Relaxed structures from a DFT study of interstitial Ga near the interface of amorphous HfO2 on amorphous InGaZn4O7

They can include metastable forms and reference structures, such as a clean host or a free molecule. Learned potentials proposed many of the starting structures, and made any amorphous part.

A periodic cell (Ga23Hf80In22O314Zn88, charge +3), relaxed in HSE06:
527
Lattice="11 11 0 -11 11 0 0 0 26.5684" pbc="T T T"
O -6.59 8.6 0.091
O 4.387 8.603 0.105
O -0.029 7.084 0.515
O -0.038 18.098 0.542
O 2.958 6.456 0.638
O 2.947 17.472 0.623
In 1.471 13.494 0.845
In 1.505 2.475 0.853
O -4.198 8.946 0.894
O 6.788 8.942 0.871
O -1.268 9.47 0.872
O -1.269 20.473 0.873
Zn -3.701 7.071 1.019
Zn 0.179 10.765 1.05
Zn 0.193 21.746 1.043
Zn -3.659 18.066 1.076
O -4.846 5.524 1.311
Zn -8.154 8.373 1.327
O -4.823 16.504 1.325
Zn 2.844 8.36 1.361
Zn -5.115 12.777 1.419
Zn 5.892 12.765 1.412
O 1.307 15.458 1.45
O 1.298 4.442 1.471
In -2.995 10.511 1.504
In 7.996 10.48 1.529
O -5.843 10.959 1.489
O 5.143 10.952 1.519
O -9.134 9.942 1.601
O 1.832 9.921 1.605
Zn 4.422 6.002 1.935
Zn 4.385 16.987 1.909
O -0.104 1.538 2.02
Zn -0.779 7.904 2.109
O -0.139 12.558 2.052
Zn -7.66 11.048 2.207
Zn 3.314 11.032 2.191
Zn -0.814 18.898 2.169
O -3.191 12.397 2.289
O 7.809 12.375 2.302
Zn 5.558 9.143 2.433
Zn -5.459 9.188 2.436
O 2.616 12.843 2.478
O -8.355 12.854 2.506
O -2.117 4.033 2.565
O 5.401 14.206 2.606
Ga -1.685 2.281 2.715
Zn -4.094 4.347 2.674
O -2.501 7.095 2.721
O -5.583 14.172 2.656
O -2.103 15.073 2.745
Zn -4.085 15.337 2.719
O -6.724 7.808 2.793
O 4.251 7.818 2.815
Ga -1.711 13.309 2.797
O -2.561 18.215 2.764
Zn 1.562 5.15 3.2
Zn 1.444 16.154 3.194
O 3.497 5.433 3.641
O -3.906 9.908 3.55
O 7.04 9.928 3.557
O 3.421 16.433 3.606
Zn 1.001 1.841 3.724
O 0.156 6.465 3.663
Zn 0.981 12.783 3.717
In 3.718 14.195 3.722
O 0.117 17.503 3.679
In -7.236 14.161 3.798
O -0.782 9.118 3.901
O -0.739 20.168 3.934
In -1.825 5.526 3.961
O -6.944 10.532 4.046
Zn -2.788 8.462 4.103
O 3.958 10.592 4.069
In -1.976 16.691 4.126
Zn 8.197 8.614 4.342
Zn -5.14 11.175 4.448
Zn 5.779 11.196 4.385
O 1.702 14.494 4.435
Ga 3.685 18.121 4.43
O -1.029 1.894 4.479
O 1.754 3.525 4.467
Ga 3.704 7.122 4.492
O -3.803 4.885 4.61
O 2.197 8.323 4.626
O -1.108 12.779 4.558
O -3.931 15.864 4.643
Ga 0.409 7.94 4.743
Zn 10.14 10.946 4.708
O 2.221 19.325 4.668
Zn -0.95 10.85 4.767
Ga 0.411 18.953 4.782
O 5.021 13.086 5.03
O 1.213 11.243 5.133
O -9.678 11.314 5.114
O -5.961 13.004 5.124
Ga -8.227 10.033 5.193
Ga 2.718 10.019 5.211
Zn -4.675 14.365 5.522
Zn 6.391 14.358 5.453
O -6.045 7.252 5.728
O 5.03 7.415 5.707
O -2.762 18.197 5.657
O -1.009 4.993 5.831
O -2.933 7.465 5.82
Zn 1.029 4.652 5.937
Zn 0.989 15.647 5.898
O -0.991 15.973 5.865
Zn -1.446 3.034 6.092
Zn -4.498 6.072 6.058
Zn -1.425 14.089 6.082
Zn -4.504 17.15 6.073
O 8.941 10.544 6.16
O 2.251 6.06 6.411
O -1.986 10.337 6.406
O -4.661 10.853 6.391
O 5.995 10.866 6.388
O -0.028 8.028 6.536
O 2.179 16.991 6.537
Ga 1.162 12.36 6.632
O 0.006 18.96 6.573
Ga 1.248 1.349 6.67
Zn -3.676 9.067 6.676
O 7.753 13.46 6.749
Zn 5.369 8.996 6.773
Zn -6.236 12.112 6.838
Zn 4.659 12.343 6.758
O -3.177 13.535 6.811
O 0.417 2.957 6.927
O 3.255 9.462 6.931
O -7.687 9.643 6.938
O 5.363 15.481 6.872
O -5.656 15.55 6.912
Ga 7.652 11.549 6.96
O 0.445 13.988 6.95
Ga -3.156 11.702 7.115
In -1.576 6.549 7.286
Zn -6.373 8.242 7.337
In -1.589 17.587 7.317
O 2.827 12.111 7.365
Zn 3.692 16.238 7.439
Zn -0.863 20.601 7.367
Zn 3.666 5.283 7.491
O -8.096 12.199 7.464
Zn 2.036 7.655 7.583
Ga -0.564 9.56 7.559
O 0.038 11.364 7.74
Zn 1.658 18.446 7.723
O -10.682 11.183 7.774
O -3.407 5.587 7.957
O -3.368 16.558 8.019
O -4.568 8.413 8.277
O 6.326 8.368 8.383
In -4.435 14.707 8.449
In 6.573 14.687 8.44
Ga -8.421 10.452 8.526
Ga 2.647 10.483 8.464
O -5.668 12.991 8.497
O 5.207 13.051 8.502
Zn 0.632 3.911 8.719
O -0.353 5.599 8.69
O -1.591 8.533 8.733
O 1.208 9.207 8.662
Zn 0.674 14.964 8.71
O -0.244 16.69 8.719
O 3.773 17.969 8.746
O -1.641 19.426 8.749
O 7.653 11.293 8.762
O 2.594 4.16 8.908
O 3.437 6.97 8.915
O -3.08 11.344 8.876
O 2.646 15.192 8.954
O 1.524 19.948 8.96
Zn -7.668 13.371 9.157
Zn 3.322 13.376 9.239
Ga 0.235 0.949 9.467
Zn 4.646 8.374 9.515
Ga 0.255 12 9.489
In -4.275 6.561 9.591
O 4.148 10.255 9.603
Zn 5.716 11.56 9.612
In -4.251 17.488 9.641
O -6.878 10.274 9.689
O -0.329 2.617 9.798
In 7.674 9.379 9.822
O 2.059 11.793 9.81
O -0.259 13.679 9.826
In -3.31 9.467 9.91
Zn -5.451 11.707 9.907
O -8.979 11.785 9.877
Zn -6.592 8.406 10.014
O -5.674 15.945 10.01
O 5.416 15.948 10.071
In -0.131 19.965 10.297
Ga -0.711 5.968 10.433
O 10.066 10.903 10.357
Zn 8.238 12.37 10.448
O 7.362 14.144 10.393
O -3.645 14.222 10.439
In 3.401 16.537 10.447
In 3.281 5.534 10.455
In -0.012 9.015 10.477
O -0.769 10.938 10.504
Zn -2.791 12.459 10.5
Ga -0.72 16.945 10.461
O -2.556 6.181 10.826
O 6.064 8.004 10.888
O -4.804 8.12 10.872
O -2.553 17.151 10.886
O 0.585 7.136 11.004
O -6.859 13.092 10.981
O 6.864 11.013 11.096
O 4.073 13.118 11.061
O 0.461 18.172 11.108
O -4.129 11.076 11.153
Zn -5.435 14.445 11.379
Zn 5.589 14.354 11.401
O -2.018 8.934 11.518
O -2.09 19.906 11.496
Zn -2.576 4.324 11.597
O -7.274 7.338 11.62
In -7.776 11.02 11.597
In 3.351 11.006 11.555
O -0.578 4.596 11.671
Zn -2.56 15.325 11.683
O -0.546 15.594 11.72
Zn -0.241 2.665 11.772
Zn -0.24 13.665 11.795
O 1.629 9.774 11.89
O -9.502 9.876 11.971
O 2.303 4.603 12.057
O 3.744 6.881 12.114
O 2.441 15.725 12.126
Zn 1.973 19.02 12.145
Zn 2.111 7.939 12.201
Zn -1.574 10.707 12.31
Zn 9.427 10.653 12.251
O 9.078 12.62 12.286
O -1.933 12.666 12.325
Zn -8.229 13.7 12.4
Zn 2.745 13.721 12.405
Zn -2.709 7.425 12.523
Ga 5.181 7.954 12.622
O 4.709 9.737 12.58
O -6.29 9.833 12.621
Zn -2.671 18.417 12.572
Ga -5.854 8.04 12.696
O 1.026 1.87 12.954
Zn 6.364 10.793 12.957
Zn -4.628 10.855 13.02
O 1.032 12.845 12.956
Zn 0.537 5.455 13.067
Zn 0.498 16.523 13.117
O -5.861 15.05 13.177
O 5.133 15.012 13.197
O -4.461 7.032 13.381
O 6.579 7.04 13.437
O -7.299 12.027 13.431
O -2.832 4.112 13.512
O 3.73 11.932 13.461
Zn 3.472 5.158 13.613
O -2.814 15.143 13.588
Zn -10.006 10.898 13.738
Zn 1.061 10.874 13.715
O -1.456 6.669 13.843
O 1.384 7.114 13.768
O 6.534 12.63 13.79
O -4.451 12.676 13.829
Zn 3.458 15.98 13.807
O 1.45 18.142 13.756
O -0.78 9.984 13.906
Ga -2.723 13.322 13.928
Ga 8.263 13.288 13.86
O -1.398 17.662 13.879
O -0.817 20.976 13.88
Zn -4.514 5.097 13.956
Zn -4.513 16.11 14.005
O -3.811 9.597 14.278
O 7.163 9.606 14.297
O 2.947 3.254 14.404
Zn -0.265 8.112 14.352
O 2.919 14.147 14.419
Zn -0.239 19.146 14.352
O -0.089 4.264 14.599
O -6.495 8.139 14.611
Zn -6.962 10.336 14.615
Zn 4.081 10.256 14.622
O -0.082 15.276 14.639
O 4.531 8.201 14.707
Hf 4.803 13.217 14.708
Hf -6.201 13.298 14.689
O -8.806 9.737 14.896
O 2.19 9.712 14.865
Hf 1.137 2.716 14.979
Hf 1.082 13.669 15.003
O 9.295 12.525 15.172
O -1.652 12.557 15.208
Hf -1.744 5.254 15.305
O 3.099 5.771 15.445
Hf 2.579 7.718 15.422
Hf -2.237 10.309 15.416
Hf 8.739 10.334 15.391
Hf -1.721 16.275 15.377
Hf 2.576 18.718 15.43
Hf -4.464 7.849 15.527
Hf 6.518 7.859 15.549
O 3.057 16.751 15.516
O -3.748 5.891 15.585
O 0.973 11.825 15.59
O -10.018 11.873 15.584
O -3.724 16.913 15.636
O -6.248 11.712 15.991
O 4.768 11.676 16.027
O -5.898 14.801 16.042
O 0.649 7.945 16.15
O -2.523 8.333 16.106
O 5.052 14.765 16.055
O 0.65 18.915 16.144
O -2.516 19.349 16.113
O -2.834 3.752 16.19
O -2.809 14.768 16.234
O -3.463 11.477 16.527
O 7.54 11.466 16.566
O -0.724 20.989 16.602
O -0.754 9.973 16.687
O 1.815 3.33 16.802
O 1.789 14.292 16.805
O -5.157 9.13 16.947
Hf -9.678 10.293 16.874
Hf 1.31 10.255 16.877
O -5.593 6.603 16.997
O 5.376 6.582 17.017
O 5.881 9.108 17.027
Hf 3.365 4.653 17.133
O -1.207 6.003 17.067
O -8.085 8.775 17.177
O 2.92 8.782 17.164
Hf -2.275 13.08 17.245
Hf 8.729 13.086 17.215
Hf 3.349 15.608 17.19
O -1.18 17.032 17.156
Hf -4.406 4.718 17.365
Hf -4.413 15.729 17.388
Hf -0.862 7.973 17.505
Hf -0.886 19.044 17.476
Hf -5.161 11.089 17.645
Hf 5.85 11.074 17.686
O -0.765 3.504 18.035
O -9.052 11.721 18.066
O 1.917 11.689 18.082
O -0.771 14.507 18.069
Hf -6.512 7.93 18.178
Hf 4.473 7.936 18.19
O -0.857 1.025 18.286
O 2.958 6.248 18.319
O -0.852 12.028 18.303
O -3.77 13.879 18.331
O 7.245 13.872 18.321
O 2.993 17.242 18.346
Hf 0.892 2.311 18.507
Hf 0.888 13.297 18.517
O -6.133 15.273 18.495
O 4.896 15.282 18.508
O 0.355 20.392 18.629
O -3.31 5.818 18.72
O 0.413 9.302 18.653
O -3.331 16.827 18.752
O -2.236 8.656 18.912
O -6.243 9.88 18.949
O -2.237 19.668 18.92
O 4.718 9.89 18.977
O -3.513 11.303 18.983
O 7.483 11.286 19.027
O 2.3 3.811 19.197
Hf -1.432 5.1 19.169
O 0.19 6.713 19.21
O -5.921 12.489 19.191
O 5.095 12.496 19.215
O 2.33 14.813 19.175
Hf -1.46 16.1 19.199
O 0.309 17.867 19.339
Hf -1.671 10.603 19.564
Hf 9.35 10.612 19.57
O -5.371 7.414 19.825
O 5.621 7.422 19.832
Hf 1.808 5.675 20.067
Hf -6.836 14.229 20.079
Hf 4.196 14.238 20.095
Hf 1.84 16.681 20.093
Hf -3.338 7.666 20.275
Hf 7.654 7.679 20.281
Hf -3.817 12.987 20.31
Hf 7.21 12.988 20.321
O -2.347 3.614 20.378
Hf 1.11 8.849 20.428
O -2.373 14.637 20.383
Hf 1.063 19.762 20.372
O 0.622 1.985 20.506
O -8.607 10.303 20.55
Hf -6.651 10.965 20.538
O 0.615 13.024 20.52
O 2.72 7.569 20.624
O 2.4 10.367 20.591
Hf 4.366 10.989 20.569
O -0.065 4.651 20.74
O -0.072 15.675 20.731
O 2.735 18.556 20.659
O -2.041 12.124 20.835
O -2.034 6.379 20.928
O 8.977 12.109 20.857
O -2.021 17.402 20.924
O -0.142 10.373 21.038
O -0.134 21.323 21.045
O -5.127 14.408 21.101
O 5.901 14.417 21.108
O 3.542 4.983 21.172
O -7.679 12.659 21.162
O 3.34 12.693 21.181
O 3.55 15.967 21.202
O -2.66 9.512 21.269
O 8.335 9.504 21.288
O -4.852 11.512 21.414
O 6.159 11.518 21.444
Hf -0.989 2.726 21.567
Hf -1.019 13.735 21.572
Hf -6.312 7.374 21.665
Hf 4.685 7.374 21.665
Hf -9.424 11.706 21.823
Hf 1.578 11.779 21.848
O -6.285 9.433 21.869
O 4.712 9.434 21.881
O -0.05 7.975 22.033
O -4.288 7.97 22.138
O 6.704 7.96 22.149
O -0.051 18.969 22.067
O 1.388 5.928 22.298
O 1.392 16.914 22.319
Hf -0.791 5.869 22.449
Hf -0.791 16.887 22.458
O -5.262 5.881 22.65
O 5.715 5.875 22.652
Hf -4.404 10.021 22.683
Hf 6.596 10.013 22.699
O -3.162 13.525 22.658
O 7.835 13.518 22.672
Hf -1.116 9.859 22.83
Hf -1.125 20.849 22.839
O -0.157 1.134 22.944
O 1.701 14.198 22.94
O 1.719 3.246 22.966
O -9.368 9.709 22.982
O 1.595 9.709 22.97
O -0.172 12.149 22.953
Hf -4.478 15.061 22.956
Hf 6.531 15.058 22.972
Hf 2.94 4.669 23.119
Hf 2.917 15.631 23.133
O -0.712 3.924 23.199
O -0.717 14.934 23.201
O 3.549 7.274 23.348
O -2.737 5.464 23.428
Hf 1.522 7.692 23.441
O -2.744 16.476 23.416
O 3.566 18.289 23.356
Hf 1.535 18.696 23.448
O -2.724 10.869 23.542
O 8.271 10.859 23.564
O -6.395 14.476 23.627
O 4.602 14.472 23.635
O -2.16 8.251 23.76
O -8.63 11.988 23.762
O 2.384 11.97 23.771
O -2.17 19.249 23.782
Hf -3.89 7.063 24.064
Hf -3.894 18.063 24.089
O -5.284 11.594 24.226
O 5.708 11.588 24.247
Hf 0.527 2.455 24.487
O -0.043 6.704 24.451
O -4.937 8.885 24.473
O 6.047 8.879 24.484
Hf 0.5 13.466 24.499
O -0.036 17.704 24.476
Hf -3.255 12.497 24.618
Hf 7.751 12.492 24.634
O -0.228 9.663 24.726
O -0.216 20.647 24.722
O 2.456 5.666 24.845
Hf -6.949 12.878 24.845
O 2.46 16.663 24.84
Zn -1.876 4.121 24.887
Hf 4.051 12.868 24.857
O -3.841 14.561 24.948
Zn -1.89 15.139 24.887
Hf -9.163 10.424 24.954
Hf 1.826 10.423 24.959
O 7.165 14.553 24.965
O -1.466 2.079 25.105
O -1.479 13.09 25.112
O -5.39 6.114 25.255
O 5.597 6.116 25.264
O 2.142 8.413 25.259
O 2.147 19.409 25.271
Hf -7.086 7.145 25.431
Hf 3.904 7.149 25.442
O 2.381 2.897 25.595
Hf -1.141 8.069 25.6
O 2.364 13.899 25.576
Hf -1.144 19.075 25.628
O -0.029 4.091 25.732
O -7.345 11.008 25.738
O -0.043 15.102 25.736
O 3.639 11.009 25.764
O -2.795 6.973 25.878
O -2.796 17.961 25.895
O 0.832 0.852 26.048
Hf -5.448 10.18 26.017
Hf 5.545 10.175 26.035
O 0.816 11.858 26.057
Zn -5.103 15.385 26.245
Zn 5.888 15.38 26.236
O -3.728 11.375 26.285
O 7.257 11.387 26.313
Hf 1.1 5.594 26.386
O -5.916 13.597 26.387
O 5.071 13.6 26.395
Hf 1.085 16.622 26.375
